Computed values

Compound & Symmetry & Method & Result \\
\hline
monoclinic TiPt$_6$Cu$_3$ & P2$_1$/m & r²SCAN & EFG V$_{zz}$ (Ti) 1.07 ×10²¹ V/m²; electric field gradient asymmetry η at the titanium nucleus 0.98; magnitude of the Ti quadrupole coupling constant 6.42 MHz; highest nuclear quadrupole resonance frequency of titanium 1.23 MHz \\
Y3Ni3Si & C2/m & r²SCAN & EFG V$_{zz}$ (Si) 0.83 ×10²¹ V/m²; electric field gradient asymmetry η at the silicon nucleus 0.98 \\